Computed values

| Formula | Symmetry | Case | Method | Result |
|---|---|---|---|---|
| NbV₂Si₂ | P4/mbm | using the Ti₂NbSi₂ cell parameters | r2SCAN meta-GGA | average nearest-neighbor distance ⟨d_NN⟩ 2.526 Å; average nearest-neighbor distance at the 6-coordinate V site 2.617 Å |
| RhRuCaP₂ | I4̄m2 | using the SrRuRhP₂ cell parameters | r2SCAN meta-GGA | average nearest-neighbor distance ⟨d_NN⟩ 2.526 Å; average nearest-neighbor distance at the 16-coordinate Ca site 3.423 Å |
| Rh₃Nb₂V | P4/mmm | using the TaNb₂Rh₃ cell parameters | r2SCAN meta-GGA | average nearest-neighbor distance ⟨d_NN⟩ 2.727 Å; average nearest-neighbor distance at the 12-coordinate V site 2.701 Å |
| YB₂C₂ | I4/mcm | using the CaB₂C₂ cell parameters | r2SCAN meta-GGA | average nearest-neighbor distance ⟨d_NN⟩ 1.762 Å; average nearest-neighbor distance at the 16-coordinate Y site 2.757 Å |
| TlKO₂ | P6₃/mmc | using the KInO₂ cell parameters | r2SCAN meta-GGA | average nearest-neighbor distance ⟨d_NN⟩ 2.365 Å; average nearest-neighbor distance at the 6-coordinate Tl site 2.274 Å |
| TaZr₃C₂N₂ | R3̄m | ε_biax = +3% in the (0001) plane, all other strains zero | r2SCAN meta-GGA | average nearest-neighbor distance ⟨d_NN⟩ 2.318 Å; shortest C–neighbor distance in the first coordination shell 2.301 Å; maximum first-shell bond length around carbon 2.335 Å |
| MgCdZn3S5 | R3m | +2% uniaxial strain along [1-100], other dimensions held | DFT (PBEsol) | average nearest-neighbor distance ⟨d_NN⟩ 2.362 Å; shortest S–neighbor distance in the first coordination shell 2.320 Å; maximum first-shell bond length around sulfur 2.523 Å |
| In4Co | I4/m | on the lattice of Mg4Co | r2SCAN meta-GGA | average nearest-neighbor distance ⟨d_NN⟩ 2.636 Å; average nearest-neighbor distance at the 2-coordinate In site 2.636 Å |